Computed values

Compound; Symmetry; Functional; Average bond length from Rh to its 8 closest atoms [Å]; Average bond length from Ni to its 8 closest atoms [Å]
Mg8Ni3Rh; C2/m; r²SCAN; 2.645; 2.630